orthorhombic HfO8Si2Sn in Fmm2, No. 42
functional: PBE
remark: doubtful: it includes the strain energy of another functional's geometry
energy of mixing from HfSiO4 and SnSiO4 in the Fmmm structure: -17.23 meV/atom